At the r2SCAN+rVV10 with HSE06 band edges level, a vertical SrFI/GaS heterostructure of monolayers shows an E_c(SrFI) - E_c(GaS) of 1.74 eV.
According to r²SCAN, amorphous La0.9Ca0.1O1.45 on 4H-SiC (remark: a learned potential made the glass) has a density of the insulating layer of 5.60 g/cm^3 and a high-frequency dielectric constant of the insulator of 4.00.
According to r2SCAN+rVV10, cubic Ge(110) with an orthorhombic Ag2SO4(011) overlayer has a work of separation of 1.16 J m⁻², a shortest interfacial contact distance of 1.93 Å and an interface dipole (ID) of 0.0786 eV.
According to r2SCAN+rVV10, cubic AlAs(100) with an orthorhombic Cu2SnTe3(010) overlayer has a shortest interfacial contact distance of 2.36 Å and an interface dipole (ID) of -1.33 eV.
At the r2SCAN+rVV10 level, P6/mmm MgB2(10-11) on Cmcm VB(010), fit 2 shows a work of separation of 4.73 J m⁻², a shortest interfacial contact distance of 1.81 Å and a ΔΦ (MgB2 relative to VB) of -0.355 eV.
According to r2SCAN+rVV10, cubic Rb2Se(110) with a cubic Fe(110) overlayer (remark: this method failed a lab check: work of separation) has a work of separation of 1.09 J m⁻².
At the r2SCAN+rVV10 level, cubic CsPbBr3(110) with a cubic PbS(110) overlayer, fit 2 shows a work of separation of 0.406 J m⁻², a shortest interfacial contact distance of 2.86 Å and an interface dipole (ID) of -0.867 eV.
At the r2SCAN with HSE06 band edges level, AuTc on amorphous ZrO2 (remark: a learned potential made the glass; doubtful) shows a p-type Schottky barrier of 3.46 eV.
At the r2SCAN+rVV10 level, orthorhombic Ag3PSe4(010) with a hexagonal Ti2AlC(0001) overlayer (remark: this method failed a lab check: work of separation) shows a work of separation of 3.60 J m⁻².
According to r2SCAN+rVV10, fcc Al(100) with a tetragonal Ba2Nb5O9(001) overlayer has a work of separation of 1.22 J m⁻², a shortest interfacial contact distance of 1.93 Å and a ΔΦ (Ba2Nb5O9 relative to Al) of -1.15 eV.
According to r2SCAN+rVV10, hexagonal CuAlO2(11-20) with an orthorhombic AlGaN2(100) [wurtzite (11-20)] overlayer has a work of separation of 2.15 J m⁻², a shortest interfacial contact distance of 1.86 Å and an interface dipole (ID) of 0.540 eV.
According to r2SCAN+rVV10, hexagonal Na3As(0001) with a fcc Th(100) overlayer (remark: this method failed a lab check: work of separation) has a work of separation of 0.589 J m⁻².